Computed values

We ran PBEsol on ZnLi$_2$GeTe$_4$ (I$\bar{4}$) and found that its lowest zone-center optical phonon frequency (negative if imaginary) is 36.13 cm^-1.
We ran HSE06 on AgTi (Pmma) and found that its lowest zone-center optical phonon frequency (negative if imaginary) is 87.08 cm^-1.
We ran PBEsol on PtBa$_2$Se (R$\bar{3}$m) and found that its lowest zone-center optical phonon frequency (negative if imaginary) is 61.95 cm^-1, its mean electronic dielectric constant ε$_∞$ is 7.941, its Tr(κ$_L$)/3 at 300 K is 2.427 W/m-K, its in-plane (⊥ c) lattice thermal conductivity at 300 K is 2.469 W/m-K, its κ$_L$ along the c axis at 300 K is 2.343 W/m-K and its lattice thermal conductivity (κ$_{xx}$ + κ$_{yy}$ + κ$_{zz}$)/3 at 300 K with one isotope per element is 2.440 W/m-K.
We ran PET-OMat-S (machine-learned potential) on ZnNb$_3$ (Pm$\bar{3}$m) (using the Zr$_3$Zn cell parameters) and found that its lowest zone-center optical phonon frequency (negative if imaginary) is 125.1 cm^-1.
In the lab, Ta2AlC (P63/mmc) shows a resistivity of 23 μΩ cm (273 K). When Ta2AlC (R3m) is calculated with PBEsol, the lowest zone-center optical phonon frequency (negative if imaginary) is 137.8 cm^-1, the phonon-limited basal-plane resistivity at 300 K is 9.431 micro-ohm cm, the phonon resistivity ρ$_{ph}$ parallel to c at T = 300 K is 56.58 micro-ohm cm, the e-ph coupling constant is 0.307 and the electron mean free path (EMFP) at 300 K is 10.77 nm.
When cubic AlNaCs$_2$F$_6$ (Fm$\bar{3}$m) (-2% equibiaxial strain in (001)) is calculated with r2SCAN, the lowest zone-center optical phonon frequency (negative if imaginary) is 85.37 cm^-1.
We ran r2SCAN+D3(BJ) on Ba2LaNbO6 (C2/m) (+1% uniaxial strain along [010]) and found that its lowest zone-center optical phonon frequency (negative if imaginary) is 55.01 cm^-1, its mean electronic dielectric constant ε$_∞$ is 4.490 and its n$_∞$ (orientational average) is 2.119.
When AlGaInN$_3$ (P3m1) is calculated with PBEsol, the lowest zone-center optical phonon frequency (negative if imaginary) is 92.40 cm^-1.